| Formula | Space group | Functional | Magnetic moment [μB/atom] |
|---|---|---|---|
| Sc2TaCo3 | Cmmm | DFT-r2SCAN | 0.36 |